Task: estimate the r2SCAN result for MgAl2O4 spinel in Fd-3m.
Answer: cell length a 8.078 angstrom, crystallographic density D_x 3.585 g/cm³, mean NN distance 1.919 angstrom, minimum distance from O to its nearest neighbors 1.916 angstrom and maximum first-shell bond length around oxygen 1.939 angstrom
As measured, MgAl2O4 (Fd-3m) has a = 8.103 Å (spinel, synthetic) and a density of 3.55 g/cm³ (spinel, given as specific gravity).